DFT results

Calculations on PbZr3O7 (P2_1/m) with DFT (PBEsol) yield a CBM effective mass of 0.94 m0.
With DFT (PBEsol), we obtain for Y4Ag4Se3STe4 (Cm) (remark: doubtful) a CBM effective mass of 0.64 m0.
Calculations on AgCd2BSe4 (I-4) with TASK yield a CBM effective mass of 0.15 m0.
With HISS, we obtain for Sr5SSe4 (I4/mmm) (remark: doubtful) a CBM effective mass of 0.38 m0.
Calculations on a two-dimensional crystal of indium sulfide (Cm) (1 ML) with r2SCAN+D3(BJ) (remark: doubtful) yield a CBM effective mass of 0.43 m0.
Calculations on Ag6P2TeS7 (Pm) with PBEsol+D3 yield a CBM effective mass of 0.23 m0.
Calculations on LiNbOsSn (F-43m) with vdW-DF3-opt1 yield a CBM effective mass of 0.37 m0.
Calculations on CdAl4SbAs2PSe (Pm) with DFT (PBEsol) (remark: doubtful: two programs disagree under PBEsol) yield a CBM effective mass of 0.21 m0.
With SCAN+rVV10, we obtain for CdMg2O3 (Cmc2_1) a CBM effective mass of 0.32 m0.
Calculations on Na3HClF (C2/m) with DFT (PBEsol) yield a CBM effective mass of 0.49 m0.
Calculations on a two-dimensional crystal of ZrTi2Sn2S10 (C2/m) (2 layers thick) with SOGGA yield a CBM effective mass of 0.52 m0.
With DFT (LDA), we obtain for Sn4Cd3HgSe8 (R3m) a CBM effective mass of 0.39 m0.
With sX-LDA, we obtain for CdHg2Se2Te (Cmc2_1) a CBM effective mass of 0.03 m0.
With TASK, we obtain for a two-dimensional crystal of LaH2Cl (R-3m) (3 layers thick) a CBM effective mass of 1.76 m0.
Calculations on Si4PN3 (C2/m) with DFT (r2SCAN) (remark: doubtful: the gap is so narrow that the bands may be inverted) yield a CBM effective mass of 0.40 m0.
With HISS+SOC, we obtain for Pb4AsI5 (C2/m) a CBM effective mass of 0.13 m0.
Calculations on Ca2PbBr6 (C2/m) with HISS+SOC yield a CBM effective mass of 1.24 m0.
Calculations on ScAsS4 (I-4) with r2SCAN+D3(BJ)-ATM yield a CBM effective mass of 1.17 m0.
With BEEF-vdW, we obtain for TiSi3O8 (P3m1) (remark: doubtful) a CBM effective mass of 4.75 m0.
With hybrid DFT (HSE06), we obtain for CdZnSi2As4 (I-4) a CBM effective mass of 0.10 m0.
With r2SCAN+D3(BJ), we obtain for a two-dimensional crystal of ZrSSe (P2/m) (3 layers thick) a CBM effective mass of 0.43 m0.
With TPSS, we obtain for a two-dimensional crystal of ScSCl (Pmmn) (2 layers thick) (remark: doubtful) a CBM effective mass of 0.81 m0.
Calculations on Sr6Si2SO (C2/m) with DFT (r2SCAN) yield a CBM effective mass of 0.29 m0.
Calculations on Ba5Se4Te (Immm) with DFT (r2SCAN) (remark: doubtful) yield a CBM effective mass of 0.42 m0.
With r2SCAN-L, we obtain for MgZn2SSe2 (I-4m2) a CBM effective mass of 0.18 m0.
With r2SCAN+D3(BJ), we obtain for Bi2Se2Te (R3m) a CBM effective mass of 0.16 m0.
With DFT (r2SCAN), we obtain for In2Ga2AlSb5 (I-4m2) a CBM effective mass of 0.03 m0.
With r2SCAN+rVV10, we obtain for Sn4Te3S (Cmc2_1) a CBM effective mass of 0.19 m0.
With DFT (LDA), we obtain for a two-dimensional crystal of cadmium bromide (R-3m) (1 ML) a CBM effective mass of 0.34 m0.
With SOGGA, we obtain for Hf2SiGeO8 (I-4m2) a CBM effective mass of 0.54 m0.
Calculations on InGa3Se4 (Cm) with r2SCAN+D3(BJ) yield a CBM effective mass of 0.14 m0.
With hybrid DFT (HSE06), we obtain for sodium orthoantimonate (P4_122) a CBM effective mass of 0.39 m0.